Calculated properties

- BaPdN (P42/mmc), carbon-for-nitrogen substitution, 1 in 8: vdW-DF-cx (remark: doubtful: it includes the strain energy of another functional's geometry) substitution energy E_sub 2.1 eV
- thortveitite (Sc2Si2O7) (C2/m), ruthenium-for-scandium substitution, 1 in 8: DFT (PBEsol) substitution energy E_sub 8.8 eV